crystal, symmetry, case, functional, remark, result
NbHg₂F₆, "P3̄1m, No. 162", "neutral missing Hg atom, calculated in a cell of 27 atoms", HSE12s, -, average DOS within approximately ±0.4 eV of the Fermi level 0.060 states/eV per atom
WBaO₄(001), "P2₁/m, No. 11", 7.3 Å slab, HSE06, -, IP 7.0 eV
Sc2CrH6, Fm-3m, "Mo substituting for Cr, 1 in 4", LDA, doubtful: it includes the strain energy of another functional's geometry, energy of substitution 0.5 eV
Bi₂CuTi₄(100), "I4/mcm, No. 140", 10.5 Å slab, HSE06, -, calculated band gap 0.0 eV
ZrSe2I2, C2/m, -, rVV10, -, electron effective mass 0.82 m_e
CuBa₂N₂, "I4/mmm, No. 139", "Sr substitutional on Ba, substituted fraction x = 1/10", SCAN+rVV10, doubtful: it includes the strain energy of another functional's geometry, energy of substitution -0.1 eV
PbInBa₂P(010), "P2₁/m, No. 11", 9.5 Å slab, r2SCAN+SOC, -, IP 3.2 eV
CrMgF₆, "P312, No. 149", "neutral missing F atom, calculated in a cell of 24 atoms", r2SCAN+rVV10, -, total magnetization of the cell 7 Bohr magnetons; maximum local spin moment 2.195 Bohr magnetons
TaMgCaN₃(100), "P2₁/m, No. 11", 11.5 Å slab, HSE06, -, avg. NN distance rNN 2.072 Å; z_max − z_min of the slab's atomic positions 10.51 Å; minimum atomic pair distance r_min 1.821 Å
HgCoZr, "P6̄2m, No. 189", -, PBEsol, -, average DOS within approximately ±0.4 eV of the Fermi level 0.982 states/eV per atom; near-EF spin polarization -4.11 %; shear modulus (VRH average) 27.43 GPa; Hill-averaged Young's modulus 77.60 GPa; C11 177.8 GPa; C12 160.3 GPa
AlIr₈(001), "I4/mmm, No. 139", 5.8 Å slab, r2SCAN, -, specific surface energy 2.9 J m⁻²
WNb₅C₂N₄, "P3m1, No. 156", "neutral missing Nb atom (site 4 of 5), calculated in a cell of 48 atoms", rev-vdW-DF2, -, average DOS within approximately ±0.4 eV of the Fermi level 0.276 states/eV per atom
Mg₅S₃Se₂, "Immm, No. 71", -, HSE06, -, calculated band gap 2.9 eV
Na₂FrAsS₄(100), "I4̄2m, No. 121", 10.8 Å slab, HSE06, -, avg. NN distance rNN 2.503 Å; z_max − z_min of the slab's atomic positions 9.697 Å; minimum atomic pair distance r_min 2.149 Å
Pb₂BaBr₃I₃, "P6̄, No. 174", -, PBEsol, doubtful: the cell and its end members may not have kept one structure, ΔE_mix vs. P6̄2m BaBrI and P6̄2m PbBrI 8.055 meV atom⁻¹
CuHfP2, P4/nmm, "(101) surface, 9.9 Å film", HSEsol, doubtful: it includes the strain energy of another functional's geometry, specific surface energy 1.5 J m⁻²
TiHfS₄, "P2₁/m, No. 11", "neutral missing S atom (next to 2 Hf and 1 Ti), 36-atom cell, μi = μi(pure element)", HSE06+D3(BJ), doubtful: it includes the strain energy of another functional's geometry, ΔEf 3.5 eV
Cd₃S₂Te(010), "Imm2, No. 44", 19.3 Å slab, LDA, doubtful: it includes the strain energy of another functional's geometry, specific surface energy 0.5 J m⁻²
SnSi₄CGe₄, "I4̄m2, No. 119", -, rVV10, -, average DOS within approximately ±0.4 eV of the Fermi level 0.157 states/eV per atom
Zr4Al, I4/m, "(110) surface, 9.9 Å film", r2SCAN, -, avg. NN distance rNN 2.982 Å; z_max − z_min of the slab's atomic positions 8.604 Å; minimum atomic pair distance r_min 2.944 Å
Ag₃PdSc₄, "P4/mmm, No. 123", "neutral missing Sc atom (8-fold site), 32-atom cell, μi = μi(pure element)", PET-OMat-S (machine-learned potential), -, ΔEf 1.7 eV
CaPb, P4/mmm, -, PBEsol, -, average DOS within approximately ±0.2 eV of the Fermi level 0.379 states/eV per atom
BiGd₆O₁₂, "R3̄, No. 148", "neutral missing O atom (next to 1 Bi), calculated in a cell of 38 atoms", PBEsol, -, mean radial displacement of the defect's first coordination shell (positive outward) 0.184 Å; largest atomic shift in the host crystal 0.250 Å
Ca₆SeTeS₄, "C2, No. 5", -, r2SCAN, -, volume 25 Å^3/atom